Computed values

1. single gas-phase pair of neutral C and Te atoms, lowest electronic state found, spin-unrestricted: scalar-relativistic PBE0 (remark: unlike r2SCAN's) net number of unpaired spins (1 Å apart) 0.00
2. single gas-phase pair of neutral C and Cr atoms, lowest electronic state found, spin-unrestricted: scalar-relativistic r2SCAN net number of unpaired spins (0.35 Å apart) 0.00, net number of unpaired spins (0.4 Å apart) 0.00, net number of unpaired spins (0.45 Å apart) 0.00, net number of unpaired spins (0.5 Å apart) 2, net number of unpaired spins (0.6 Å apart) 2, net number of unpaired spins (0.7 Å apart) 4
3. single gas-phase pair of neutral Ne and Bi atoms, lowest electronic state found, spin-unrestricted: scalar-relativistic ωB97M-V (remark: unlike r2SCAN's) net number of unpaired spins (2 Å apart) 1
4. single gas-phase pair of neutral Mg and Zn atoms, lowest electronic state found, spin-unrestricted: scalar-relativistic ωB97M-V (remark: unlike r2SCAN's) net number of unpaired spins (1.6 Å apart) 0.00
5. single gas-phase pair of neutral Cr and I atoms, lowest electronic state found, spin-unrestricted: scalar-relativistic r2SCAN net number of unpaired spins (1.5 Å apart) 5, net number of unpaired spins (1.6 Å apart) 5, net number of unpaired spins (1.8 Å apart) 5, net number of unpaired spins (2 Å apart) 5, net number of unpaired spins (2.2 Å apart) 5
6. an isolated pair of neutral O and Si atoms, lowest electronic state found, spin-unrestricted: scalar-relativistic r2SCAN net number of unpaired spins (0.8 Å apart) 0.00, net number of unpaired spins (0.9 Å apart) 0.00, net number of unpaired spins (1 Å apart) 0.00, net number of unpaired spins (1.1 Å apart) 0.00, net number of unpaired spins (1.2 Å apart) 0.00, net number of unpaired spins (1.3 Å apart) 0.00
7. single gas-phase pair of neutral Xe and Hf atoms, lowest electronic state found, spin-unrestricted: scalar-relativistic r2SCAN net number of unpaired spins (2.8 Å apart) 2, net number of unpaired spins (3 Å apart) 2, net number of unpaired spins (3.25 Å apart) 2, net number of unpaired spins (3.5 Å apart) 2
8. single gas-phase pair of neutral Se and Sb atoms, lowest electronic state found, spin-unrestricted: scalar-relativistic r2SCAN (remark: spin-contaminated, so the true ground state's may differ) net number of unpaired spins (0.45 Å apart) 1
9. single gas-phase pair of neutral Xe and Lu atoms, lowest electronic state found, spin-unrestricted: scalar-relativistic CCSD(T) (remark: unlike r2SCAN's) net number of unpaired spins (0.4 Å apart) 3, net number of unpaired spins (1.5 Å apart) 1
10. an isolated pair of neutral Cs and Re atoms, lowest electronic state found, spin-unrestricted: scalar-relativistic PBE0 (remark: unlike r2SCAN's) net number of unpaired spins (1.8 Å apart) 2, net number of unpaired spins (2 Å apart) 2
11. single gas-phase pair of neutral Mg and Ir atoms, lowest electronic state found, spin-unrestricted: scalar-relativistic MP2 (remark: unlike r2SCAN's) net number of unpaired spins (2 Å apart) 3
12. an isolated pair of neutral Zr and Mo atoms, lowest electronic state found, spin-unrestricted: scalar-relativistic r2SCAN net number of unpaired spins (1.6 Å apart) 0.00, net number of unpaired spins (1.8 Å apart) 2
13. single gas-phase pair of neutral Cr and Mo atoms, lowest electronic state found, spin-unrestricted: scalar-relativistic Hartree-Fock (remark: unlike r2SCAN's) net number of unpaired spins (0.5 Å apart) 2
14. an isolated pair of neutral Ga and Hf atoms, lowest electronic state found, spin-unrestricted: scalar-relativistic r2SCAN net number of unpaired spins (1.4 Å apart) 1, net number of unpaired spins (1.5 Å apart) 1, net number of unpaired spins (1.6 Å apart) 1, net number of unpaired spins (1.8 Å apart) 1, net number of unpaired spins (2.4 Å apart) 3
15. single gas-phase pair of neutral Zn and Nb atoms, lowest electronic state found, spin-unrestricted: scalar-relativistic CCSD(T) (remark: unlike r2SCAN's) net number of unpaired spins (1.4 Å apart) 3
16. an isolated pair of neutral Mo and Ba atoms, lowest electronic state found, spin-unrestricted: scalar-relativistic r2SCAN net number of unpaired spins (1.4 Å apart) 2, net number of unpaired spins (2.2 Å apart) 4
17. single gas-phase pair of neutral Ca and Nb atoms, lowest electronic state found, spin-unrestricted: scalar-relativistic Hartree-Fock (remark: unlike r2SCAN's) net number of unpaired spins (0.25 Å apart) 1, net number of unpaired spins (1.3 Å apart) 5, net number of unpaired spins (1.4 Å apart) 5, net number of unpaired spins (1.5 Å apart) 5, net number of unpaired spins (1.6 Å apart) 5
18. single gas-phase pair of neutral As and Ta atoms, lowest electronic state found, spin-unrestricted: scalar-relativistic MP2 (remark: unlike r2SCAN's) net number of unpaired spins (1.3 Å apart) 2, net number of unpaired spins (1.5 Å apart) 0.00, net number of unpaired spins (2.2 Å apart) 0.00
19. single gas-phase pair of neutral O and Se atoms, lowest electronic state found, spin-unrestricted: scalar-relativistic Hartree-Fock (remark: unlike r2SCAN's) net number of unpaired spins (0.15 Å apart) 2, net number of unpaired spins (0.2 Å apart) 2, net number of unpaired spins (0.25 Å apart) 2, net number of unpaired spins (0.5 Å apart) 2
20. single gas-phase pair of neutral P and Os atoms, lowest electronic state found, spin-unrestricted: scalar-relativistic Hartree-Fock (remark: unlike r2SCAN's) net number of unpaired spins (0.25 Å apart) 3, net number of unpaired spins (0.4 Å apart) 3, net number of unpaired spins (0.45 Å apart) 3, net number of unpaired spins (0.5 Å apart) 3, net number of unpaired spins (0.9 Å apart) 3, net number of unpaired spins (2 Å apart) 5
21. an isolated pair of neutral He and I atoms, lowest electronic state found, spin-unrestricted: scalar-relativistic r2SCAN net number of unpaired spins (2.4 Å apart) 1, net number of unpaired spins (2.6 Å apart) 1, net number of unpaired spins (2.8 Å apart) 1, net number of unpaired spins (3 Å apart) 1
22. single gas-phase pair of neutral Ru and Os atoms, lowest electronic state found, spin-unrestricted: scalar-relativistic Hartree-Fock (remark: unlike r2SCAN's) net number of unpaired spins (2 Å apart) 6
23. single gas-phase pair of neutral Li and Mn atoms, lowest electronic state found, spin-unrestricted: scalar-relativistic CCSD(T) (remark: unlike r2SCAN's) net number of unpaired spins (0.45 Å apart) 2, net number of unpaired spins (0.5 Å apart) 2, net number of unpaired spins (0.6 Å apart) 2, net number of unpaired spins (0.7 Å apart) 2, net number of unpaired spins (0.8 Å apart) 2, net number of unpaired spins (0.9 Å apart) 2
24. single gas-phase pair of neutral Be and Ga atoms, lowest electronic state found, spin-unrestricted: scalar-relativistic Hartree-Fock (remark: unlike r2SCAN's) net number of unpaired spins (0.6 Å apart) 3
25. single gas-phase pair of neutral Cr and Sr atoms, lowest electronic state found, spin-unrestricted: scalar-relativistic CCSD(T) (remark: less sure, as one determinant describes the pair poorly; unlike r2SCAN's) net number of unpaired spins (1.5 Å apart) 2
26. single gas-phase pair of neutral As and Te atoms, lowest electronic state found, spin-unrestricted: scalar-relativistic PBE0 (remark: unlike r2SCAN's) net number of unpaired spins (0.7 Å apart) 1
27. an isolated pair of neutral Ge and La atoms, lowest electronic state found, spin-unrestricted: scalar-relativistic Hartree-Fock (remark: unlike r2SCAN's) net number of unpaired spins (2.4 Å apart) 3
28. single gas-phase pair of neutral Na and Tl atoms, lowest electronic state found, spin-unrestricted: scalar-relativistic CCSD(T) (remark: unlike r2SCAN's) net number of unpaired spins (0.5 Å apart) 0.00, net number of unpaired spins (1 Å apart) 4, net number of unpaired spins (2.4 Å apart) 0.00, net number of unpaired spins (2.6 Å apart) 0.00, net number of unpaired spins (2.8 Å apart) 0.00
29. single gas-phase pair of neutral F and Os atoms, lowest electronic state found, spin-unrestricted: scalar-relativistic LDA (remark: unlike r2SCAN's) net number of unpaired spins (0.6 Å apart) 1
30. single gas-phase pair of neutral Ne and Rb atoms, lowest electronic state found, spin-unrestricted: scalar-relativistic r2SCAN net number of unpaired spins (0.5 Å apart) 1, net number of unpaired spins (0.6 Å apart) 1, net number of unpaired spins (0.7 Å apart) 1, net number of unpaired spins (0.8 Å apart) 1, net number of unpaired spins (0.9 Å apart) 1, net number of unpaired spins (1 Å apart) 1
31. single gas-phase pair of neutral Al and Ti atoms, lowest electronic state found, spin-unrestricted: scalar-relativistic ωB97M-V (remark: unlike r2SCAN's) net number of unpaired spins (0.8 Å apart) 1, net number of unpaired spins (1.8 Å apart) 1
32. single gas-phase pair of neutral Al and Ba atoms, lowest electronic state found, spin-unrestricted: scalar-relativistic CCSD(T) (remark: unlike r2SCAN's) net number of unpaired spins (0.8 Å apart) 3, net number of unpaired spins (0.9 Å apart) 3, net number of unpaired spins (1 Å apart) 3